Computed values

[r²SCAN+rVV10] Mg2ZnO3 (P2/m), neutral oxygen vacancy (VO) (site 4 of 4), 48-atom supercell, referenced to the pure elements (remark: doubtful: it includes the strain energy of another functional's geometry): formation enthalpy = 6.41 eV
[DFT (PBEsol)] Co3Ni3P2As4 (Cm): lattice constant a = 18.35 Å, lattice parameter b = 3.386 Å, unit-cell edge length c = 4.975 Å
[DFT (PBE)] ZnHfF6 (Fm-3m), aluminum substitutional on zinc (AlZn), substituted fraction x = 1/4: lattice constant a = 7.943 Å, ⟨dNN⟩ (dopant site, 6-fold coordination) = 1.860 Å, ΔV/V (per-atom volumes) = -6.937 %
[DFT (PBE)] ordered Ga0.5Al0.5Sb0.75As0.25 (Fmm2): avg. distance from As to its 4 NNs = 2.519 Å
[DFT-LDA] fluorite-type cobalt disilicide: average DOS within approximately ±0.2 eV of the Fermi level = 0.342 states/eV per atom, ⟨vF⟩ = 7.544 10⁵ m/s
[DFT (PBEsol)] BaZrAg2Sb4 (P4mm), scandium substitutional on zirconium (ScZr), substituted fraction x = 1/4 (remark: doubtful: it includes the strain energy of another functional's geometry): substitution energy = -0.41 eV
[DFT (PBEsol)] hexagonal diamond (carbon), (0001) facet, H-terminated 6.2 Å slab: computed band gap = 2.62 eV [experiment: C (diamond, Fd-3m): band gap 5.47 eV (undoped)]
[PBE+D3(BJ)] ordered BiSbS1.5Te0.75Se0.75 (Pm): V/N = 27.2 Å^3/atom
[DFT (PBEsol)] palladium monosilicide (Pmmn), (001) facet, d_slab = 5.0 Å: specific surface energy = 1.28 J/m2
[rev-vdW-DF2] YScInN3 (I4mm), Si substituting for N (next to 4 In, 1 Sc and 1 Y), 1 in 15 (remark: doubtful: it includes the strain energy of another functional's geometry): substitution energy = 4.18 eV
[optB86b-vdW] Pd (Fm-3m), (111) surface, 11.2 Å film (remark: doubtful: it includes the strain energy of another functional's geometry): specific surface energy = 1.75 J/m2 [experiment: Pd (fcc, Fm-3m): mean surface energy 2.1 J/m²]
[HSE06@PBE] Al2CS (P3m1), (11-20) facet, d_slab = 5.2 Å: computed minimum direct band gap = 1.627 eV